Within DFT (PBEsol), the band of the O-H stretch of weakly hydrogen-bonded OH bonded to two Al (one mode per cell) at the reacting site after the step O-SiMe3* + TiCl4 → O-TiCl3* + SiMe3Cl (earlier: SiMe3(NMe2) binds at O-H and loses NMe2 as HNMe2) on surface-hydroxylated α-Al2O3(0001) with bridge-bonded OH at an areal density of 15.3 nm⁻² (1.4 nm² per periodic cell) (remark: such values missed their lab check in r2SCAN+rVV10; the product may have lower forms) is found to have a harmonic wavenumber of 3437 cm-1.
The band of the bend of OH bonded to Si (the lower in wavenumber of 2 such; one mode per cell) at the reacting site before the step O-Ru(C5H5)* + H2O → O-Ru(OH)* + CpH (earlier: RuCp2 binds at O-H and loses Cp as CpH) on α-cristobalite SiO2(101) with 4.9 single silanols per nm² (1.6 nm² cell) was studied in rev-vdW-DF2 (remark: such values missed their lab check in r2SCAN+rVV10), where its harmonic wavenumber equals 981 cm-1.
The band of the Mo-O stretch of O bonded to Mo (one mode per cell) at the reacting site after the step MoO2Cl* → MoO2* + Cl* (earlier: MoO2Cl2 dissociates at its bond to Cl) on pristine Ir(111) (1.0 nm² per periodic cell) was studied in rev-vdW-DF2 (remark: such values missed their lab check in r2SCAN+rVV10; the product may have lower forms), where its harmonic wavenumber equals 948 cm-1.
Within DFT (PBEsol), the band of the skeletal bend at N bonded to two C, Ru and Ta (mixed with the Ta-N stretch of N bonded to two C, Ru and Ta; rock of CH3 bonded to N; the higher in wavenumber of 2 such; 2 modes per cell) at the reacting site after the step Ta(NMe2)5 → Ta(NMe2)4* + NMe2* on pristine Ru(0001) (1.0 nm² per periodic cell) (remark: such values missed their lab check in r2SCAN+rVV10; another conformer than in r2SCAN+rVV10; the product may have lower forms) is found to have a harmonic wavenumber (intensity-weighted mean) of 520 cm-1.
Within DFT (PBEsol), the band of the antisymmetric N-H stretch of weakly hydrogen-bonded NH2 bonded to Si (3 modes per cell) at the reacting site before the step N-H* + Ru(EtCp)(dmpd) → N-Ru(EtCp)* + Hdmpd (dmpd = 2,4-dimethylpentadienyl) on β-Si3N4(0001) with NH2 and NH coverages of 6.0 and 6.0 nm⁻² (1.5 nm² per periodic cell) (remark: such values missed their lab check in r2SCAN+rVV10) is found to have a harmonic wavenumber (intensity-weighted mean) of 3509 cm-1.
Within r2SCAN+rVV10, a gain peak (mostly the umbrella of CH3 bonded to Si) in the infrared difference spectrum (after less before, reacting groups only, field normal to the surface, 20 cm-1 line width) of the step SiMe3(NMe2) → SiMe3* + NMe2* on m-ZrO2(-111) surface without adsorbates (1.3 nm² per periodic cell) (remark: such values missed their lab check in r2SCAN+rVV10; the product may have lower forms) is found to have a harmonic wavenumber of 1268 cm-1.
Within r2SCAN+rVV10, the band of the skeletal bend at C bonded to two C, Mo and N (mixed with the symmetric Mo-N stretch of NH bonded to C and two Mo; the 3rd highest in wavenumber of 3 such; one mode per cell) at the reacting site after the step aniline → NHPh* + H* (aniline dissociates at a bond to H) on bare Mo(110) (1.1 nm² cell) (remark: such values missed their lab check in r2SCAN+rVV10; the product may have lower forms) is found to have a harmonic wavenumber of 471 cm-1 and a harmonic wavenumber with D in place of H of 436 cm-1.
A substitutional Cu impurity at the Zn site adjacent to a substitutional Al impurity at the Zn site (Cu_Zn–Al_Zn) in wurtzite OZn (charge 0, C1 symmetry, local vibrational mode: the 3rd highest of 7) was studied in RPBE at r2SCAN's lattice (remark: its lab check passed, but had no case like this; the structure may be metastable in r2SCAN), where its harmonic wavenumber equals 673 cm-1.
The band of the in-plane vibration of H bonded to three Rh (the higher in wavenumber of 2 such; 5 modes per cell) at the reacting site before the step SiH3* → SiH2* + H* (earlier: SiH4 dissociates at its bond to H) on pristine Rh(111) (1.0 nm² per periodic cell) was studied in r2SCAN+rVV10 (remark: such values missed their lab check in r2SCAN+rVV10; two H had left the Si atom beforehand, which the equation doesn't show), where its harmonic wavenumber (intensity-weighted mean) equals 761 cm-1 and its harmonic wavenumber with D in place of H equals 538 cm-1.
The band of the rock of CH2 bonded to C and N (mixed with the rock of CH3 bonded to C; 2 modes per cell) at the reacting site after the step Si-H* + Hf(NEtMe)4 → Si-Hf(NEtMe)3* + HNEtMe on Si0.5Ge0.5(100)-(2×1):H (one H bonded to each dimer atom) (1.2 nm² per periodic cell) was studied in rev-vdW-DF2 (remark: one random arrangement of the alloy; the product may have lower forms), where its harmonic wavenumber (intensity-weighted mean) equals 778 cm-1.
Within PBEsol at r2SCAN's lattice, B on C's site next to B on Si's site in 3C-SiC (space group F-43m) (3C polytype, charge -1, C3v symmetry, local vibrational mode: the 2nd highest of 2, 2-fold degenerate, in a phonon gap) (remark: its lab check passed, but had no case like this) is found to have a harmonic wavenumber of 716 cm-1.
Within RPBE at r2SCAN's lattice, Al on Y's site in cubic Y2O3 (space group Ia-3) (charge +1, C1 but nearly C2 symmetry, local vibrational mode: the only one, mainly a stretch of O-Al) (remark: its lab check passed, but had no case like this; may lie within the host's longitudinal optical band) is found to have a harmonic wavenumber of 614 cm-1.